RPBE//r2SCAN+rVV10 predicts that the reaction N2H4(g) → NH2* + NH2* (dissociative adsorption; NH2 goes to the N atom and NH2 to the In atom) at two top atoms that face each other across a trough (bare In and bare N) on clean InN (10-10) facet (A = 1.61 nm² per surface cell) (remark: r2SCAN+rVV10 missed its lab check on barriers; a barrierless path may exist) has a transition-state energy relative to the adsorbed state of 1.79 eV, an apparent activation energy (TS relative to the separated reactants) of 0.76 eV and a reverse activation energy of 1.96 eV.

rev-vdW-DF2 on r2SCAN+rVV10 geometries predicts that the reaction Si-C + HBr → Si-Br + H-C of one molecule with one Si-C bond in H-free amorphous silicon oxycarbide with 9 at.% C (Si42C10O64 model) (at the bond with the lowest TS energy found) (remark: barely checked against measurements; the glass is a bond-switching model; probably about 0.2 eV too low, to judge by coupled cluster on molecules; the molecule may have easier ways to react) has a transition-state energy above the molecule's lowest state beside the bond of 1.38 eV.

rev-vdW-DF2//r2SCAN+rVV10 predicts that the reaction O-H* + Ti(NMe2)4 → O-Ti(NMe2)3* + HNMe2 (first ligand exchange) on Si(100)-2×1 surface with one OH and one H per dimer and all OH groups aligned on one side of the row (in-plane supercell area of 1.18 nm²) (remark: r2SCAN+rVV10 missed its lab check on barriers) has a transition-state energy above the adsorbed reactants of 0.00 eV, a ΔE‡ relative to separated reactants of -0.92 eV, a reverse barrier from the adsorbed products of 1.03 eV and an overall barrier for reaction and desorption, taken as the largest uphill energy difference from any earlier to any later state of 0.59 eV.

HSE06-D3(BJ)//r2SCAN+rVV10 predicts that the reaction PH3(g) → PH2* + H* (dissociative adsorption; PH2 goes to the Ga atom and H to the N atom) at two top atoms that face each other across a trough (bare Ga and bare N) on clean GaN (10-10) facet (A = 1.32 nm² per surface cell) (remark: r2SCAN+rVV10 missed its lab check on barriers) has a transition-state energy relative to the adsorbed state of 0.24 eV, an apparent activation energy (TS relative to the separated reactants) of -0.89 eV and a reverse activation energy of 1.16 eV.

RPBE//r2SCAN+rVV10 predicts that the etch step (*C)2(*CF)CF + F(g) → (*C)2CF2 + *CF• (F• breaking the C-C dimer bond) on diamond(100)-(2×1) surface whose dimer atoms each carry one F (surface area of 1.01 nm² per cell) (remark: r2SCAN+rVV10 missed its lab check on barriers; semilocal DFT tends to lower or remove radicals' barriers) has a ΔE‡ relative to the adsorbed state of 2.94 eV, an energy of the transition state relative to the isolated reactants of 2.92 eV and a reverse activation energy of 0.75 eV.

HSE06-D3(BJ)//r2SCAN+rVV10 predicts that the etch step CF3I(g) → CF3 (on 1 O) + I (on 1 Al), with the surface's O-Al and O-Al formed, and O-Al parted (CF3I breaking its C-I bond) on bare amorphous Al2O3 (1.11 nm² cell) (remark: not checked against measurements; one patch of a glass that a learned potential made) has an intrinsic activation barrier (referenced to the adsorbed reactants) of 1.52 eV, an E(TS) − E(separated reactants) of 0.93 eV and a reverse activation energy of 2.87 eV.

ωB97M-V//r2SCAN+rVV10 with a CCSD(T) cluster correction predicts that the ligand transfer O* + SiF4 → O-SiF3* + F*, which hands F to a top Si atom (originally bonded to 4 O) on amorphous SiO2 with 1.4 free OH per nm² (1.45 nm² cell) (remark: not checked against measurements; one patch of a glass that a learned potential made; the site is in a strained three-membered ring; the surface is metastable, as it has a lower form) has a ΔE‡ relative to the adsorbed state of 1.16 eV, an energy of the transition state relative to the isolated reactants of 0.68 eV, a reverse activation energy of 2.52 eV and a largest cumulative energy rise between any state and a later one on the reaction pathway of 1.16 eV.

rev-vdW-DF2//r2SCAN+rVV10 gives the reaction O-Y(C5H5)2* + H2O → O-Y(C5H5)(OH)* + CpH (co-reactant's ligand exchange; following O-H* + YCp3 → O-Y(C5H5)2* + CpH; the grafted Y is bonded to one O and one OH of the surface) on hydroxylated Y2O3 (bixbyite) (111), 3.1 bridging OH/nm^2 (A = 1.94 nm² per surface cell) (remark: r2SCAN+rVV10 missed its lab check on barriers; the barrier may be largely the molecule's release from another site) a transition-state energy relative to the adsorbed state of 1.06 eV, an apparent activation energy (TS relative to the separated reactants) of 0.04 eV, a reverse barrier from the adsorbed products of 0.45 eV and an energetic span of the reaction path, desorption included (largest rise from any state to a later one) of 1.06 eV.

RPBE//r2SCAN+rVV10 gives the reaction N-H* + GeH4 → N-GeH3* + H2 (first ligand exchange) on β-Si3N4(0001) with NH2 at 6.0 × 10¹⁴ cm⁻² and NH at 6.0 × 10¹⁴ cm⁻² (in-plane supercell area of 1.50 nm²) (remark: r2SCAN+rVV10 missed its lab check on barriers) a transition-state energy above the adsorbed reactants of 2.09 eV, a ΔE‡ relative to separated reactants of 2.28 eV, a reverse barrier from the adsorbed products of 1.87 eV and an overall barrier for reaction and desorption, taken as the largest uphill energy difference from any earlier to any later state of 2.28 eV.

r2SCAN+rVV10 predicts that the reaction Si2H6(g) → SiH3* + SiH3* (dissociative adsorption; SiH3 goes to the N atom and SiH3 to the Al atom) at two bonded surface atoms (bare Al and bare N) on clean (10-10) AlN (in-plane supercell area of 1.23 nm²) (remark: this method missed its lab check on barriers; a higher saddle may lie on the way; other bonds change too) has a forward energy barrier from the beginning of the minimum-energy path of 0.08 eV, a ΔE‡ relative to separated reactants of -2.10 eV and a reverse activation energy of 0.69 eV.

RPBE//r2SCAN+rVV10 predicts that the reaction O-H* + Sn(NMe2)4 → O-Sn(NMe2)3* + HNMe2 (first ligand exchange) on hydroxylated anatase TiO2(001) with 4.7 terminal OH/nm² (A = 1.28 nm² per surface cell) (remark: r2SCAN+rVV10 missed its lab check on barriers; a barrierless path may exist; a higher saddle may lie on the way; the saddle covers only a later part of the step) has a reaction barrier referenced to the starting point of the path of 0.18 eV and an apparent activation energy (TS relative to the separated reactants) of 0.19 eV.

HSE06-D3(BJ)//r2SCAN+rVV10 predicts that the reaction Cl* + H* → HCl(g) (recombinative desorption) at two bonded surface atoms (Ga-Cl and As-H) on otherwise clean GaAs(110) surface (A = 1.35 nm² per surface cell) (remark: r2SCAN+rVV10 missed its lab check on barriers) has a reaction barrier of 1.42 eV and a reverse barrier from the adsorbed products of 0.43 eV.